DFT results

Y3MnB7 (Cmcm)
functional: r2SCAN
largest atomic magnetic moment: 1.68 Bohr magnetons
spontaneous magnetization: 0.00 T
abs((N_↑ − N_↓)/(N_↑ + N_↓)) at EF: 0.00 %
energy of the lowest non-ferromagnetic order relative to the ferromagnetic state: -7 meV per magnetic atom

CoMn2Ti2S8 (C2/m)
functional: r2SCAN
largest atomic magnetic moment: 3.50 Bohr magnetons
spontaneous magnetization: 0.46 T
abs((N_↑ − N_↓)/(N_↑ + N_↓)) at EF: 100 %
energy of the lowest non-ferromagnetic order relative to the ferromagnetic state: 11 meV per magnetic atom

Y24Cu7CrO48 (P-1)
functional: r²SCAN+U
remark: the magnetic order is undecided
largest atomic magnetic moment: 2.31 Bohr magnetons
spontaneous magnetization: 0.03 T
energy of the lowest non-ferromagnetic order relative to the ferromagnetic state: 0.0 meV per magnetic atom

Ni8TiSn7(BO3)16 (R-3)
functional: r²SCAN+U
remark: the magnetic order is undecided
largest atomic magnetic moment: 1.74 Bohr magnetons
spontaneous magnetization: 0.00 T
energy of the lowest non-ferromagnetic order relative to the ferromagnetic state: 0.0 meV per magnetic atom